Calculations on the gas-phase dissociative ionization e⁻ + BCl(NEt2) → B(NEt2)⁺ + Cl + 2 e⁻ with PBE0-D3(BJ)//ωB97X-D3(BJ) (remark: not checked against measurements) yield a thermochemical threshold energy at 0 K of 11.66 eV.
With B2GP-PLYP-D3(BJ)//ωB97X-D3(BJ), we obtain for the gas-phase dissociative ionization e⁻ + RuHCl3 → RuCl3 + H⁺ + 2 e⁻ (remark: not checked against measurements; a ground state's spin is unsure) a thermochemical threshold energy at 0 K of 15.99 eV.
Calculations on the gas-phase DEA reaction GaH2(NH2) + e⁻ → GaH(NH2) + H⁻ with B2GP-PLYP-D3(BJ)//ωB97X-D3(BJ) (remark: not checked against measurements) yield a thermochemical threshold energy at 0 K of 2.90 eV.
Calculations on the gas-phase dissociative electron attachment e⁻ + SiF3(Me-amd) → SiF2(Me-amd) + F⁻ (Me-amd: N,N'-dimethylacetamidinato) with B2GP-PLYP-D3(BJ)//ωB97X-D3(BJ) (remark: not checked against measurements) yield a thermochemical threshold energy at 0 K of 3.52 eV.
With CCSD(T)//ωB97X-D3(BJ), we obtain for the gas-phase dissociative ionization e⁻ + AlMe(NEtMe) → Al(NEtMe) + CH3⁺ + 2 e⁻ (remark: not checked against measurements) a thermochemical threshold energy at 0 K of 11.44 eV.
Calculations on the VH⁺ + O + 2e⁻ channel in electron ionization of gaseous V(O)H with ωB97M-V//ωB97X-D3(BJ) (remark: not checked against measurements; unsure, as CCSD(T) disagrees) yield a thermochemical threshold energy at 0 K of 13.10 eV.
With PBE0-D3(BJ)//ωB97X-D3(BJ), we obtain for the gas-phase ion-pair formation e⁻ + Ta(NtBu)H2 → Ta(NtBu)H⁺ + H⁻ + e⁻ (remark: not checked against measurements) a thermochemical threshold energy at 0 K of 9.16 eV.
Calculations on the CF2Br⁺ + H + 2e⁻ channel in electron ionization of gaseous CHF2Br with PBE0-D3(BJ)//ωB97X-D3(BJ) yield a thermochemical threshold energy at 0 K of 12.49 eV.